Computed values

GGA-PBEsol run on hcp lanthanum, (0001) plane strained biaxially by +1.6% (remark: doubtful) finished: strain energy Es = 2.235 meV atom⁻¹
GGA-PBEsol run on YMnS3 in Pm-3m finished: theoretical density = 4.316 g cm⁻³, mean nearest-neighbour distance = 2.447 Å, a-axis length = 4.520 Å, average distance from the Mn site to its 6 nearest neighbors = 2.260 Å
AM05 run on KMgAs in P4/nmm (remark: without LO-TO splitting) finished: highest optical phonon frequency at Γ = 299 cm-1
LDA run on cubic antiperovskite ZnFe3C, (001) plane strained biaxially by -0.8% finished: density of states N(E) averaged over approximately EF ± 0.2 eV = 0.657 states/eV per atom, degree of spin polarisation around EF = -75.51 %, largest atomic spin magnetic moment = 1.497 μ_B, strain energy Es = 2.235 meV atom⁻¹, mean in-plane stress σ∥ (positive = tensile) = -4.691 GPa
GGA-PBE run on Ga5Mo2 in P4/mbm finished: a-axis length = 9.132 Å, lattice parameter c = 2.738 Å, theoretical density = 7.864 g cm⁻³, mean nearest-neighbour distance = 2.701 Å, shortest bond length from Mo to its first coordination sphere = 2.691 Å, first-shell Mo bond distance (max.) = 2.794 Å
GGA-PBEsol run on MgCd2Se3 in I-4m2 finished: theoretical density = 4.889 g cm⁻³, mean nearest-neighbour distance = 2.603 Å, a-axis length = 4.282 Å, lattice parameter c = 18.01 Å, average distance from the Mg site to its 4 nearest neighbors = 2.572 Å
GGA-PBEsol run on Ni9Pt2Fe in P4/mmm, (110) plane strained biaxially by +2% finished: a-axis length = 3.578 Å, lattice parameter c = 10.88 Å, theoretical density = 11.62 g cm⁻³, mean nearest-neighbour distance = 2.484 Å, shortest bond length from Pt to its first coordination sphere = 2.488 Å, first-shell Pt bond distance (max.) = 2.603 Å
GGA-PBE run on ordered TiHg0.5Cd0.5 in Fm-3m finished: mean atomic volume = 18.9 Å^3/atom